First-principles data

- monoclinic HfO2 (space group P21/c), Zr on Hf's site next to interstitial Cu, charge +2, spin 1/2, about C1 symmetry, nucleus: O with 1 Cu at 1.91 Å and 3 Hf at 2.15 to 2.21 Å, 1.91 Å from the atom with the most spin: HSE06 oxygen-17 hyperfine interaction tensor eigenvalue closest to zero -23.2 MHz, ¹⁷O HFC principal value Aii (second largest in magnitude) -23.5 MHz, oxygen-17 hyperfine interaction tensor eigenvalue farthest from zero -72.1 MHz, core-polarisation term of the isotropic ¹⁷O HFCC 12.9 MHz